Simulation summary

4H-silicon carbide, Si-site vanadium adjacent to Si-site As, first defect on the hexagonal (h) and second on the cubic (k) Si site, net magnetic moment 0 μB when the charge is +2 and 1 μB when it is +1
functional: HSE06
remark: the pair isn't bound at some charges
transition level above valence band (+2/+1): 0.56 eV
transition level below conduction band (+2/+1): 2.58 eV